compound  symmetry  functional  result
rhombohedral Mn₃C₂  R-3c, #167  r2SCAN  magnetic moment at the Mn site 2.22 Bohr magnetons; magnetic moment at the C site -0.25 Bohr magnetons
CaYZnAl  P4mm  r2SCAN  magnetic moment at the Y site 0.07 Bohr magnetons
triclinic C₁₂H₂₄MnN₆O₈  P-1, #2  r²SCAN+rVV10  magnetic moment at the Mn site 4.18 Bohr magnetons
Fe6Co5Ir  Immm  r2SCAN  magnetic moment at the Ir site 0.87 Bohr magnetons
trigonal CrCmPoO₆  P-31c, #163  r2SCAN  magnetic moment at the O site 0.00 Bohr magnetons
LaCm(PO4)2  I-4m2  r2SCAN  Cm magnetic moment 6.51 Bohr magnetons
orthorhombic TlAuUSe₃  Cmcm, #63  r²SCAN+rVV10  magnetic moment at the Au site -0.03 Bohr magnetons; magnetic moment at the U site 2.03 Bohr magnetons
Y4GaC2S  P-6m2  r2SCAN  magnetic moment at the Ga site 0.08 Bohr magnetons